Calculated properties

DFT-r2SCAN predicts that ZnIrB in P21/m, #11 has a shear modulus μ of 99.3 GPa, an E of 258 GPa, a lateral contraction ratio ν of 0.30, a ρ of 12.5 g/cm^3, a bulk modulus of elasticity of 208 GPa and an A^U of 0.31.
DFT-r2SCAN gives V3NiS6 in P-1, #2 a bare plasma frequency ω_pl of 1.20 eV, a √⟨v_F²⟩ of 1.48 ×10⁵ m/s, an electrical resistivity times electron MFP of 53.7 ×10⁻¹⁶ Ω m², a lowest free-carrier plasma energy of 0.98 eV, a maximum plasma frequency of 1.55 eV and a ρλ product along the best axis of 33.3 ×10⁻¹⁶ Ω m².
r2SCAN+rVV10 predicts that Ag2CaSrBr6 in R3, #146 has an electron mass m* in the basal (ab) plane of 0.37 m_e and a m_e* along c of 0.34 m_e.
DFT-r2SCAN gives Al2ZnIr2NiHf3 in Amm2, #38 a zz component of the Ni electric-field-gradient tensor in its principal axis system of 3.27 ×10²¹ V/m², a Ni-site field-gradient asymmetry parameter of 0.34, a Ni quadrupolar coupling magnitude of 12.8 MHz, a maximum nickel nuclear quadrupole resonance (NQR) frequency of 6.52 MHz, a zz component of the Zn electric-field-gradient tensor in its principal axis system of 2.37 ×10²¹ V/m² and a Zn-site field-gradient asymmetry parameter of 0.08.
DFT-r2SCAN gives Y2PtGe2 in C2/m an E_form of -1.1 eV per atom.
r2SCAN+rVV10 gives C9H8BrN3O in P-1 an electron m* (∥ a) of 4.4 m_e and an electron effective mass at 2° from the normal to the ab plane of 37 m_e.
DFT-r2SCAN predicts that Ir5La2B4 in Fmmm, #69 has a number of 2p electrons per boron atom in filled states of 2.5 and a band center ε_2p − E_F of occupied B states of -4.90 eV.
r2SCAN+rVV10 gives Ba2TeF2 in I4/mmm, #139 a number of 5p electrons per barium atom in filled states of 6.0, a DOS-weighted average of E − E_VBM over occupied Ba 5p states of -12.51 eV, a number of 5s electrons per tellurium atom in filled states of 1.9, a DOS-weighted average of E − E_VBM over occupied Te 5s states of -9.31 eV, a number of 5p electrons per tellurium atom in filled states of 5.4 and a DOS-weighted average of E − E_VBM over occupied Te 5p states of -0.98 eV.
r2SCAN+rVV10 gives Cs2Re2S5 in R-3c a zz component of the Cs electric-field-gradient tensor in its principal axis system of 9.29 ×10²¹ V/m², a Cs-site field-gradient asymmetry parameter of 0.78, a Cs quadrupolar coupling magnitude of 0.770 MHz, a maximum cesium nuclear quadrupole resonance (NQR) frequency of 0.154 MHz, a zz component of the Re electric-field-gradient tensor in its principal axis system of -10.8 ×10²¹ V/m² and a Re-site field-gradient asymmetry parameter of 0.04.
DFT-r2SCAN predicts that Ti2O(PO4)2·2H2O in P-1, #2 has a m*_DOS (electrons) of 8.5 m_e, an effective density of states for electrons at room temperature of 6.3e+20 per cm³, a spacing of the two lowest CBs of 0.01 eV, an effective mass of a hole (m*_h) of 3.5 m_e, a hole DOS mass m_dh of 3.6 m_e and a N_v at room temperature of 1.7e+20 per cm³.
DFT-r2SCAN predicts that Co2Er5Te2 in Cmcm, #63 has a number of 5d electrons per erbium atom in filled states of 2.1, a band center ε_5d − E_F of occupied Er states of -2.15 eV, a number of 3d electrons per cobalt atom in filled states of 7.9, a band center ε_3d − E_F of occupied Co states of -1.93 eV, a number of 5s electrons per tellurium atom in filled states of 1.7 and a band center ε_5s − E_F of occupied Te states of -12.37 eV.
r2SCAN+rVV10 predicts that SrBi2Ta2O9 in Cmc21 has a Bi quadrupolar coupling magnitude of 454 MHz, a maximum bismuth nuclear quadrupole resonance (NQR) frequency of 74.8 MHz, a zz component of the Ta electric-field-gradient tensor in its principal axis system of 5.51 ×10²¹ V/m², a Ta-site field-gradient asymmetry parameter of 0.86, a Ta quadrupolar coupling magnitude of 422 MHz and a maximum tantalum nuclear quadrupole resonance (NQR) frequency of 83.2 MHz.
DFT-r2SCAN predicts that AgNbF6 in C2/m has a mean Bader effective charge Q_B of Ag of 0.88 e, a mean Bader effective charge Q_B of Nb of 3.16 e and a mean Bader effective charge Q_B of F of -0.67 e.
DFT-r2SCAN gives Ti2Ni9Ga in P4/mmm a number of 4p electrons per gallium atom in filled states of 2.6 and a band center ε_4p − E_F of occupied Ga states of -4.34 eV.
DFT-r2SCAN gives Co10FeB3 in Fm-3m, #225 a N_3d(E_F) of Fe in states/(eV·Fe atom) of 0.36, a N_3d(E_F) of Co in states/(eV·Co atom) of 1.14 and a N_2p(E_F) of B in states/(eV·B atom) of 0.19.
DFT-r2SCAN predicts that Fe2YSiB in I4mm, #107 has a volume of 13 A^3/atom.
DFT-r2SCAN predicts that InMg3Ba2Ge4 in P-4m2, #115 has a volume-normalised absorption cross-section of a small spherical particle in water over 400–700 nm of 10 μm²/μm³ and a volume-normalised absorption cross-section of a small spherical particle in water over 700–1350 nm of 7.7 μm²/μm³.
DFT-r2SCAN gives AlAuHoLi in F-43m, #216 a conduction-band effective mass of 0.53 m_e.
DFT-r2SCAN predicts that Al6Au12Ba in R-3m, #166 has an optical reflectivity R at 450 nm of 70 %, an optical reflectivity R at 550 nm of 76 %, an optical reflectivity R at 633 nm of 78 % and an optical reflectivity R at 650 nm of 78 %.
DFT-r2SCAN gives SnGaNi14 in P4/mmm, #123 a first-neighbor distance r(Ni–Ni) of 2.43 Å, a minimum nickel–gallium bond distance d_min of 2.52 Å and a minimum nickel–tin bond distance d_min of 2.52 Å.
DFT-r2SCAN gives AlCuLaSi2 in I-4m2, #119 a DOS at the Fermi level of 0.40 per eV per atom.
DFT-r2SCAN predicts that the 119Sn Mössbauer spectrum of Sn3Pt2Y3 in P-62m, #189 has a tin isomer shift referenced to SnO2 or CaSnO3 of 2.02 mm/s, a ΔE_Q(Sn) of 0.79 mm/s, a zz component of the Sn electric-field-gradient tensor in its principal axis system of -9.17 ×10²¹ V/m² and a Sn-site field-gradient asymmetry parameter of 0.52.
r2SCAN+rVV10 predicts that InPbCsBr6 in P312, #149 has an E above hull of 66 meV per atom, an atomization energy per atom of 2.94 eV per atom, a ρ of 4.20 g/cm^3 and a formation energy E_f calculated with spin–orbit coupling (SOC) of -1.198 eV per atom.
DFT-r2SCAN predicts that K4UO10P2 in P42/nmc, #137 has a zz component of the P electric-field-gradient tensor in its principal axis system of -3.60 ×10²¹ V/m² and a P-site field-gradient asymmetry parameter of 0.93.